Formula, System, Method, Remark, Result
amorphous indium-gallium oxide (3:1 In:Ga), "In atom (bonded to 6 O; 3.87 Å from the defect) at an O vacancy holding two H (charge 0; as two H on metals; the missing O was bonded to 3 In and 1 Ga; nearest metals Ga at 2.1 Å, In at 2.2 Å, In at 2.2 Å, In at 2.3 Å and In at 3.6 Å)", DFT-r2SCAN, "such values missed their lab check, which had only other elements; a learned potential made the glass", C_Q (e²qQ/h) of ¹¹⁵In 90 MHz; asymmetry parameter of the nuclear quadrupole interaction 0.78
amorphous indium-gallium oxide (1:1 In:Ga), "In atom (bonded to 5 O; 2.54 Å from the defect) at interstitial H (charge -1; as a hydroxyl; nearest metals Ga at 2.3 Å, Ga at 2.5 Å, In at 2.5 Å, In at 3.2 Å and In at 3.2 Å)", HSE06 on r²SCAN geometries, "such values missed their lab check, which had only other elements; a learned potential made the glass; metals trap two of the electrons, and in HSE06 such forms are almost never as stable as charge +1; includes a lasting rearrangement of the glass", C_Q (e²qQ/h) of ¹¹⁵In 230 MHz
amorphous indium-zinc oxide (5:1 In:Zn), "In atom (bonded to 6 O; 2.73 Å from the defect) at an O vacancy holding two H (charge +2; as one H on metal and a hydroxyl; the missing O was bonded to 2 In and 1 Zn; nearest metals Zn at 1.9 Å, In at 2.3 Å, In at 2.5 Å, Zn at 2.7 Å and In at 3.4 Å)", LAK on r²SCAN geometries, "such values missed their lab check, which had only other elements; a learned potential made the glass", C_Q (e²qQ/h) of ¹¹⁵In 199 MHz
amorphous InGaZnO_x (In/Ga/Zn molar ratio 4/1/1), "In atom (with a share of the trapped electrons; neighbours O at 2.10, 2.19, 2.21, 2.34 and 2.50 Å; nearest metal In at 2.74 Å; 2.72 Å from the defect) at interstitial H (charge -1; as a hydroxyl; nearest metals In at 2.6 Å, In at 2.7 Å, In at 2.7 Å, In at 3.0 Å and In at 3.1 Å)", LAK on r²SCAN geometries, "such values missed their lab check, which had only other elements; a learned potential made the glass; it may ionize in a larger cell; metals trap two of the electrons, and in HSE06 such forms are almost never as stable as charge +1; the sign means little, as η is near 1", C_Q (e²qQ/h) of ¹¹⁵In 318 MHz; asymmetry parameter of the nuclear quadrupole interaction 0.98
amorphous indium-gallium oxide (2:1 In:Ga), "In atom (bonded to 6 O at 2.13 to 2.24 Å), non-defective cell, melt-quench realization 5", r²SCAN with semicore states, "such values missed their lab check, which had only other elements; a learned potential made the glass", C_Q (e²qQ/h) of ¹¹⁵In -164 MHz
amorphous InGaZnO_x (In/Ga/Zn molar ratio 2/3/1), "In atom (bonded to 6 O at 2.09 to 2.30 Å), non-defective cell, melt-quench realization 5", r²SCAN with semicore states, "such values missed their lab check, which had only other elements; a learned potential made the glass; the sign means little, as η is near 1", C_Q (e²qQ/h) of ¹¹⁵In -122 MHz
amorphous In-Zn oxide (In:Zn = 2:1), "In atom (bonded to 5 O and 1 H; to 5 O without the defect; 2.06 Å from the defect) at interstitial H (charge -1; as H on metal; nearest metals In at 2.0 Å, In at 2.1 Å, In at 2.8 Å, In at 3.0 Å and Zn at 3.0 Å)", DFT-r2SCAN, "such values missed their lab check, which had only other elements; a learned potential made the glass; usually not the lowest form at this charge; includes a lasting rearrangement of the glass", C_Q (e²qQ/h) of ¹¹⁵In 146 MHz; asymmetry parameter of the nuclear quadrupole interaction 0.74
amorphous indium-zinc oxide (1:3 In:Zn), "In atom (bonded to 5 O; 2.58 Å from the defect) at an O vacancy (charge +2; the missing O was bonded to 2 In and 2 Zn; nearest metals Zn at 2.3 Å, Zn at 2.4 Å, In at 2.5 Å, In at 2.6 Å and Zn at 2.9 Å)", HSE06 on r²SCAN geometries, "such values missed their lab check, which had only other elements; a learned potential made the glass", C_Q (e²qQ/h) of ¹¹⁵In -289 MHz
amorphous indium-gallium oxide (1:2 In:Ga), "In atom (bonded to 5 O; 3.58 Å from the defect) at an O vacancy holding one H (charge +1; as H on metal; the missing O was bonded to 2 In and 2 Ga; nearest metals Ga at 1.9 Å, In at 2.1 Å, In at 2.3 Å, Ga at 2.5 Å and Ga at 3.7 Å)", DFT-r2SCAN, "such values missed their lab check, which had only other elements; a learned potential made the glass; the structure isn't a minimum in HSE06", C_Q (e²qQ/h) of ¹¹⁵In 201 MHz; asymmetry parameter of the nuclear quadrupole interaction 0.78
amorphous InGaZnO_x (In/Ga/Zn molar ratio 3/2/1), "In atom (with a share of the trapped electrons; neighbours O at 2.18, 2.18, 2.19 and 2.37 Å; nearest metal Ga at 2.68 Å; 1.85 Å from the defect) at an O vacancy holding one H (charge -1; as H on metal; the missing O was bonded to 1 In, 2 Ga and 1 Zn; nearest metals Ga at 1.8 Å, In at 1.9 Å, Ga at 2.3 Å, Zn at 2.3 Å and Ga at 3.5 Å)", DFT-r2SCAN, "such values missed their lab check, which had only other elements; a learned potential made the glass; metals trap two of the electrons, and in HSE06 such forms are almost never as stable as charge +1", C_Q (e²qQ/h) of ¹¹⁵In -235 MHz; asymmetry parameter of the nuclear quadrupole interaction 0.34
amorphous InGaZnO_x (In/Ga/Zn molar ratio 2/1/3), "In atom (bonded to 6 O; 3.86 Å from the defect) at interstitial H (charge -1; as a hydroxyl; nearest metals In at 2.5 Å, In at 2.5 Å, Zn at 2.9 Å, In at 2.9 Å and Zn at 3.0 Å)", LAK on r²SCAN geometries, "such values missed their lab check, which had only other elements; a learned potential made the glass; metals trap two of the electrons, and in HSE06 such forms are almost never as stable as charge +1; includes a lasting rearrangement of the glass", C_Q (e²qQ/h) of ¹¹⁵In 140 MHz